First-principles data

NiFeTe₂ (space group P-3m1), biaxially strained by -3.6% in the (11-20) plane, cell otherwise fixed | SevenNet-0 (machine-learned potential) | energy relative to the unstrained cell 32.59 meV/atom | mean in-plane stress, positive in tension -8.730 GPa
AlGaAsSb (space group Pmm2), uniaxial strain ∥ [100]: -1.5% | DFT-PBEsol | energy relative to the unstrained cell 1.741 meV/atom | uniaxial stress, positive in tension -1.432 GPa
Pt2Pd2GeSi3 (space group Pm), +1% biaxial strain in the (001) plane | PET-OMAD-S (machine-learned potential) | energy relative to the unstrained cell 1.970 meV/atom | mean in-plane stress, positive in tension 2.143 GPa
cubic perovskite TiSrO₃, uniaxial strain ∥ [110]: -0.8% | DFT (LDA) | energy relative to the unstrained cell 0.719 meV/atom | uniaxial stress, positive in tension -2.514 GPa
pyrochlore Ti₂La₂O₇ (space group Fd-3m), uniaxial strain ∥ [110]: -3% | PET-OMAD-S (machine-learned potential) | energy relative to the unstrained cell 7.105 meV/atom | uniaxial stress, positive in tension -5.937 GPa
Ti3Nb2Ru5 (space group P2/m), +1.6% uniaxial strain along [100] | MACE-MPA-0 (machine-learned potential) | energy relative to the unstrained cell 2.243 meV/atom | uniaxial stress, positive in tension 2.912 GPa
hexagonal diamond Si (space group P6₃/mmc), uniaxial strain ∥ [1-100]: -0.5% | DFT-PBEsol | energy relative to the unstrained cell 0.270 meV/atom | uniaxial stress, positive in tension -0.835 GPa
AlNaCs₂Cl₆ (space group Fm-3m), (001) biaxial strain, ε = -2% | DFT-PBEsol | energy relative to the unstrained cell 3.566 meV/atom | mean in-plane stress, positive in tension -1.121 GPa